DFT results

When Hf3Tl on amorphous Al2O3 is calculated with r2SCAN (remark: a learned potential made the glass), the work function of the parted electrode is 3.65 eV and the unrelaxed work of separation is 2.27 J/m².

We ran r2SCAN on AgRe on amorphous ZrO2 (remark: a learned potential made the glass) and found that its work function of the parted electrode is 4.01 eV and its unrelaxed work of separation is 0.623 J/m².

When AgCa on amorphous HfO2 is calculated with r2SCAN (remark: a learned potential made the glass), the work function of the parted electrode is 2.79 eV and the unrelaxed work of separation is 2.68 J/m².

We ran r2SCAN on W3Zr on amorphous ZrO2 (remark: a learned potential made the glass) and found that its work function of the parted electrode is 3.64 eV and its unrelaxed work of separation is 3.57 J/m².

We ran r2SCAN on Al3Be on amorphous HfO2 (remark: a learned potential made the glass) and found that its work function of the parted electrode is 4.13 eV and its unrelaxed work of separation is 2.25 J/m².

We ran r2SCAN on OsRh on amorphous Al2O3 (remark: a learned potential made the glass) and found that its work function of the parted electrode is 4.68 eV and its unrelaxed work of separation is 1.27 J/m².

When Ru3Ga on amorphous Al2O3 is calculated with r2SCAN (remark: a learned potential made the glass), the work function of the parted electrode is 4.51 eV and the unrelaxed work of separation is 1.07 J/m².

We ran r2SCAN on IrLa on amorphous ZrO2 (remark: a learned potential made the glass) and found that its work function of the parted electrode is 2.75 eV and its unrelaxed work of separation is 3.29 J/m².

When Ti3Cu on amorphous HfSiO4 is calculated with r2SCAN (remark: a learned potential made the glass), the work function of the parted electrode is 3.50 eV and the unrelaxed work of separation is 2.63 J/m².

When LaPt on amorphous HfSiO4 is calculated with r2SCAN (remark: a learned potential made the glass), the work function of the parted electrode is 2.45 eV and the unrelaxed work of separation is 2.08 J/m².

When TiW on amorphous Al2O3 is calculated with r2SCAN (remark: a learned potential made the glass), the work function of the parted electrode is 3.51 eV and the unrelaxed work of separation is 3.39 J/m².

When AlSc on amorphous HfO2 is calculated with r2SCAN (remark: a learned potential made the glass), the work function of the parted electrode is 3.11 eV and the unrelaxed work of separation is 3.40 J/m².

When AgY on amorphous HfO2 is calculated with r2SCAN (remark: a learned potential made the glass), the work function of the parted electrode is 3.05 eV and the unrelaxed work of separation is 3.11 J/m².

When VSi on amorphous Al2O3 is calculated with r2SCAN (remark: a learned potential made the glass), the work function of the parted electrode is 4.40 eV and the unrelaxed work of separation is 1.20 J/m².

We ran r2SCAN on Tl3Ni on amorphous HfO2 (remark: a learned potential made the glass) and found that its work function of the parted electrode is 3.53 eV and its unrelaxed work of separation is 0.332 J/m².

When Hf3Zn on amorphous HfO2 is calculated with r2SCAN (remark: a learned potential made the glass), the work function of the parted electrode is 3.54 eV and the unrelaxed work of separation is 3.54 J/m².